Crystal  Symmetry  System  Theory  Remark  Result
beta-trisilicon tetranitride  -  N vacancy (VN), q = +2, S = 1/2, 3-fold coordinated N site with a mean Si–N distance of 1.73 Å, approximate Cs symmetry  DD-PBE0 on HSE06 geometries  this charge is never the stable one  net spin on all the N atoms 0.35 electrons; net spin on all the Si atoms 0.65 electrons
sinoite (disilicon dinitride oxide)  -  Zn atom occupying a Si lattice site (ZnSi), q = -1, S = 1/2, approximately C1 symmetry  PBEsol on HSE06 geometries  -  net spin on all the N atoms 0.84 electrons; net spin on all the O atoms 0.09 electrons; net spin on all the Si atoms 0.02 electrons; net spin on all the Zn atoms 0.05 electrons
wurtzite ZnO  P63mc  N on O's site, charge +2, spin 1/2, about Cs symmetry  DD-PBE0 on HSE06 geometries  this charge is never the stable one  net spin on all the N atoms 0.51 electrons; net spin on all the O atoms 0.41 electrons; net spin on all the Zn atoms 0.09 electrons